Simulation summary

r2SCAN gives rhombohedral Ba2PCl(11-20) in R-3m (6.9 Å film) an electron affinity of 2.05 eV. PBE+D3 gives 3C-SiC(110) in F-43m (15.5 Å film, hydrogen-capped) an electron affinity of 3.36 eV. rev-vdW-DF2 predicts that rhombohedral CdHgZn3S5(11-20) in R3m (5.9 Å film) has an electron affinity of 4.11 eV. PBEsol+D3 predicts that phenacite-type Ge3N4(0001) (6.2 Å film) has an electron affinity of 4.91 eV.